DFT results

| crystal | space group | functional | mh* (harmonic average over directions) [mₑ] |
|---|---|---|---|
| hexagonal FrScTe2 | P63/mmc | MS0 | 0.414 |